{"compound": "hydrogen interstitial defect in amorphous In-Ga-Zn oxide of metal composition In:Ga:Zn = 4:1:1", "system": "174-atom sample no. 1", "method": "r²SCAN + transition-state theory", "remark": "a learned potential made the glass; not checked against measurements", "D(H⁺)/D(D⁺) at 100 °C": 1.7, "D(H⁺)/D(D⁺) at 200 °C": 1.5, "D(H⁺)/D(D⁺) at 300 °C": 1.4, "D(H⁺)/D(D⁺) at 400 °C": 1.4}
{"compound": "H interstitial in amorphous In-Si-O (In:Si = 14:1)", "system": "152-atom sample no. 4", "method": "r²SCAN + transition-state theory", "remark": "a learned potential made the glass; not checked against measurements", "D(H⁺)/D(D⁺) at 100 °C": 5.2, "D(H⁺)/D(D⁺) at 200 °C": 3.3, "D(H⁺)/D(D⁺) at 300 °C": 2.5, "D(H⁺)/D(D⁺) at 400 °C": 2.1}
{"compound": "H interstitial defect in amorphous InGaZnO₄, cooling rate = 3 K/ps", "system": "168-atom sample no. 2", "method": "r²SCAN + transition-state theory", "remark": "a learned potential made the glass; not checked against measurements", "D(H⁺)/D(D⁺) at 100 °C": 1.7, "D(H⁺)/D(D⁺) at 200 °C": 1.6, "D(H⁺)/D(D⁺) at 300 °C": 1.4}